Calculated properties

When the jump of one host Al atom into a neighboring Al vacancy in Al2Ti (Cmmm) (2.71 Å jump with fractional vector 0.5, -0.15, 0, from the 4j Al site to an equivalent one, with the a axis shorter than b) is calculated with RPBE (remark: not checked against measurements), the saddle-point energy relative to the initial state is 0.59 eV. When the jump of one host Al atom into a neighboring Al vacancy in CuAl (C2/m) (2.9 Å jump with fractional vector 0.25, 0, 0.01, from the 4i Al site whose nearest neighbor is Cu at 2.50 Å to an equivalent one, cell with β = 125°) is calculated with RPBE (remark: not checked against measurements), the saddle-point energy relative to the initial state is 0.67 eV. When the exchange of a solute Fe atom with a neighboring Al vacancy in aluminium (Fm-3m) (2.83 Å hop along (0, 0.5, 0.5) in fractional coordinates) is calculated with DFT-PBEsol (remark: not checked against measurements), the saddle-point energy relative to the initial state is 1.31 eV. When the jump of one solute Ta atom into a neighboring Mo vacancy in Mo (Im-3m) (2.73 Å jump with fractional vector 0.5, 0.5, 0.5) is calculated with RPBE (remark: not checked against measurements), the saddle-point energy relative to the initial state is 1.25 eV. When the exchange of a solute W atom with a neighboring Nb vacancy in columbium (Im-3m) (2.86 Å hop along (0.5, 0.5, 0.5) in fractional coordinates) is calculated with RPBE (remark: not checked against measurements), the saddle-point energy relative to the initial state is 1.06 eV. When the exchange of a solute In atom with a neighboring Ru vacancy in elemental ruthenium (P6$_{3}$/mmc) (2.7 Å hop along (1, 1, 0) in fractional coordinates) is calculated with RPBE (remark: not checked against measurements), the saddle-point energy relative to the initial state is 0.86 eV. When the migration of a lattice Si atom into a neighboring V_Si site in calcium disilicide (R-3m) (2.43 Å hop between symmetry-equivalent Si sites (Wyckoff 6c, shortest bond Si–Si 2.43 Å), jump vector (-0.33, 0.33, -0.03) in fractional coordinates) is calculated with DFT-PBEsol (remark: not checked against measurements), the saddle-point energy relative to the initial state is 0.47 eV. When the exchange of a solute Zr atom with a neighboring Cu vacancy in copper (Fm-3m) (2.53 Å hop along (0, 0.5, 0.5) in fractional coordinates) is calculated with RPBE (remark: not checked against measurements; may depend on the cell's size), the saddle-point energy relative to the initial state is 0.13 eV. We ran DFT-r2SCAN on the migration of a lattice Cu atom into a neighboring V_Cu site in Cu$_{2}$Al$_{3}$ (P-3m1) (4.1 Å hop along (1, 1, 0) in fractional coordinates) (remark: not checked against measurements; the jump passes through an intermediate minimum) and found that its saddle-point energy relative to the initial state is 2.05 eV. We ran DFT-PBEsol on the jump of one host Y atom into a neighboring Y vacancy in Al3Y (P63/mmc) (4.29 Å jump with fractional vector 0.33, 0.67, 0.5) (remark: not checked against measurements; may depend on the cell's size) and found that its saddle-point energy relative to the initial state is 4.43 eV. We ran RPBE on the exchange of a solute In atom with a neighboring Ag vacancy in metallic silver (Fm-3m) (2.9 Å hop along (0, 0.5, 0.5) in fractional coordinates) (remark: not checked against measurements) and found that its saddle-point energy relative to the initial state is 0.35 eV. We ran DFT-PBEsol on the migration of a lattice Ir atom into a neighboring V_Ir site in iridium monosilicide (Pnma) (2.83 Å hop along (-0.5, 0, 0.09) in fractional coordinates) (remark: not checked against measurements; the crystal distorts easily, so it may depend on the cell; may depend on the cell's size; another atom leaves its site on the way) and found that its saddle-point energy relative to the initial state is 2.61 eV. When the jump of one host Lu atom into a neighboring Lu vacancy in Al2Lu (Fd-3m) (3.34 Å jump with fractional vector 0.25, 0.25, 0.25) is calculated with RPBE (remark: not checked against measurements), the saddle-point energy relative to the initial state is 0.79 eV. We ran DFT-r2SCAN on the exchange of a solute Mo atom with a neighboring Rh vacancy in elemental rhodium (Fm-3m) (2.69 Å hop along (0, 0.5, 0.5) in fractional coordinates) (remark: not checked against measurements) and found that its saddle-point energy relative to the initial state is 2.18 eV. When the migration of a lattice Al atom into a neighboring V_Al site in Al$_{2}$La (Fd-3m) (2.88 Å hop along (0, 0.25, 0.25) in fractional coordinates) is calculated with DFT-PBEsol (remark: not checked against measurements), the saddle-point energy relative to the initial state is 0.86 eV. We ran RPBE on the migration of a lattice Al atom into a neighboring V_Al site in Al$_{3}$Lu (Pm-3m) (2.94 Å hop along (0.5, 0, 0.5) in fractional coordinates) (remark: not checked against measurements) and found that its saddle-point energy relative to the initial state is 0.76 eV. We ran RPBE on the migration of a lattice Al atom into a neighboring V_Al site in AuAl (P2$_{1}$/m) (atom moves 3.43 Å from the 2e aluminum site lying 2.61 Å from its nearest neighbor, gold, to a symmetry-related site, a shift of (0, -1, 0) in direct coordinates, unit cell with β = 92°) (remark: not checked against measurements; the jump passes through an intermediate minimum) and found that its saddle-point energy relative to the initial state is 0.47 eV. When the exchange of a solute Sb atom with a neighboring Ta vacancy in elemental tantalum (Im-3m) (2.86 Å hop along (0.5, 0.5, 0.5) in fractional coordinates) is calculated with DFT-r2SCAN (remark: not checked against measurements), the saddle-point energy relative to the initial state is 0.73 eV. When the migration of a lattice Os atom into a neighboring V_Os site in OsAl (Pm-3m) (3 Å hop along (1, 0, 0) in fractional coordinates) is calculated with DFT-PBEsol (remark: not checked against measurements), the saddle-point energy relative to the initial state is 2.93 eV. We ran DFT-PBEsol on the exchange of a solute V atom with a neighboring W vacancy in wolfram (Im-3m) (2.74 Å hop along (0.5, 0.5, 0.5) in fractional coordinates) (remark: not checked against measurements) and found that its saddle-point energy relative to the initial state is 1.49 eV. We ran DFT-PBEsol on the migration of a lattice Ni atom into a neighboring V_Ni site in Ni$_{5}$Al$_{3}$ (Cmmm) (2.47 Å hop from Ni 2a to Ni 4e, jump vector (0.25, 0.25, 0) in fractional coordinates, a < b) (remark: not checked against measurements) and found that its saddle-point energy relative to the initial state is 1.25 eV and its energy barrier for the reverse jump is 0.96 eV. We ran DFT-r2SCAN on the migration of a lattice Pt atom into a neighboring V_Pt site in platinum monosilicide (Pnma) (2.9 Å hop along (0.01, -0.5, -0.38) in fractional coordinates) (remark: not checked against measurements; the crystal distorts easily, so it may depend on the cell) and found that its saddle-point energy relative to the initial state is 1.66 eV. We ran RPBE on the migration of a lattice Si atom into a neighboring V_Si site in rhodium monosilicide (Pnma) (2.66 Å hop along (-0.37, -0.5, 0.11) in fractional coordinates) (remark: not checked against measurements) and found that its saddle-point energy relative to the initial state is 1.09 eV. We ran DFT-PBEsol on the jump of one solute Co atom into a neighboring Ir vacancy in Ir (Fm-3m) (2.72 Å jump with fractional vector 0, 0.5, 0.5) (remark: not checked against measurements; the saddle point is unconfirmed) and found that its saddle-point energy relative to the initial state is 1.62 eV.